Computed values

Task: estimate the PET-OMat-S (machine-learned potential) result for tetragonal Ag4Au4Sn [I4/mmm].
Answer: elastic constant C44 27.05 GPa, ν (Hill average) 0.427, longitudinal sound velocity v_l (polycrystalline) 2.954 km/s, aggregate shear-wave velocity V_S 1.057 km/s and Debye temperature Θ_D from the average sound velocity 135.1 K

Q: What does GGA-PBEsol give for the (10-10) surface of Sr3PdSn3Bi2 [P-62m] (7.1 Å film)?
A: The N(E) within ~0.2 eV of E_F is 0.280 states/eV per atom.

Task: estimate the r²SCAN result for the (110) surface of cubic AsCuZn [F-43m] (8.1 Å thick layer).
Answer: average distance from each atom to its closest neighbor 2.439 angstrom, geometric slab thickness excluding atomic radii 6.090 angstrom and minimum nearest-neighbour distance 2.376 angstrom

Task: estimate the GGA-PBEsol result for the Cu_{Pt} defect in trigonal Co2Pt [P-3m1] (doped with 11.1% copper).
Answer: lattice parameter along the a axis 2.599 angstrom, lattice parameter c 6.215 angstrom, avg. dopant–NN distance (12 neighbors) 2.606 angstrom and lattice volume change on a per-atom basis -1.239 %

Task: estimate the LDA result for the (11-20) surface of hexagonal GeLaNi [P63/mmc] (6.2 Å thick layer).
Answer: electron work function 3.60 eV

Q: What does PET-OMat-S (machine-learned potential) give for the (11-20) surface of hexagonal AlCo3 [P-6m2] (7.7 Å thick layer)?
A: The surface formation energy is 2.02 J m-2.

Task: estimate the HSE result for the P_{Se} defect (next to 6 Pb) in orthorhombic Pb3S2Se2Sn [Pmm2] (on 1 of 8 sublattice sites).
Answer: computed largest E_g near the Fermi energy 0.243 eV and computed energy of the lowest unoccupied state relative to the highest occupied state 0.000 eV

Task: estimate the LDA+U result for the (11-20) surface of BaMnPtO6 [P312] (10.2 Å film).
Answer: maximum local spin moment 2.873 μB

Task: estimate the r2SCAN+rVV10 result for orthorhombic Ge2Nb9Pd25 [Immm] (mid pair).
Answer: N(E) within ~0.4 eV of E_F 0.483 states/eV per atom and pair interaction energy (negative = attractive) 0.084 eV

Task: estimate the r²SCAN result for tetragonal GeHf8Ni3 [P422].
Answer: theoretical density 12.81 g/cm³, average distance from each atom to its closest neighbor 2.671 angstrom, lattice parameter along the a axis 6.456 angstrom, lattice parameter c 5.212 angstrom, average nearest-neighbor distance around Ge (CN = 10) 2.760 angstrom and average nearest-neighbor distance around Ni (CN = 10) 2.709 angstrom

Q: What does r²SCAN give for the neutral V_{F} defect in rhombohedral F6RaSn [R-3] (24-atom host supercell, chemical potentials taken from the elemental phases)?
A: The defect formation energy is 4.96 eV.

Q: What does LDA give for a (001) surface slab of InZn3 (~8 Å thick, outermost In replaced by Pb)?
A: The electron work function is 4.39 eV.